Simulation summary

* rocksalt germanium carbide: DFT (r2SCAN) lattice constant a 4.345 Å, density 6.852 g/cm³, mean distance to the nearest neighbour 2.173 Å, shortest distance between two atoms 2.173 Å
* trigonal ZrSeTe [P-3m1], 2D form, N = 2 layers: PBE+D2 work function 5.04 eV